First-principles data

Crystal	Symmetry	System	Method	Remark	Result
hexagonal SSeSn	P6_3mc	2D sheet, thickness of 4 layers	LDA	doubtful	electron affinity 6.5 eV
rhombohedral Li2NbO6Ta	R3	point defect Hg_Li (site 2 of 2), site fraction 1/8	PBEsol	-	a-axis lattice constant 5.222 angstrom; cell parameter along the c axis 13.80 angstrom; average of the 6 shortest interatomic distances from the doping site 2.443 angstrom; lattice volume change on a per-atom basis 3.554 %
hexagonal C2SiZr	P6_3mc	(10-10)-oriented surface, 14.2-Å-thick slab	PET-OMat-S (machine-learned potential)	-	E_surf 0.6 J/m^2
CaPb3I8	P-3m1	-	PET-MAD-S 1.6+D3(BJ) (machine-learned potential)	-	V/N 42 Å3/atom
trigonal MoS3TeW	P3m1	-	optB88-vdW	-	computed bandgap energy 0.4 eV
orthorhombic Al2Mg	Cmmm	(010)-oriented surface, 6.3-Å-thick slab	r²SCAN	-	E_vac − E_F 4.0 eV
tetragonal ordered Sc0.8In0.2N	I4/mmm	-	r2SCAN+D3(BJ)-ATM	-	m_e* 0.28 m₀
GeS	-	sheet	PBE0@PBE	-	electron affinity 2.8 eV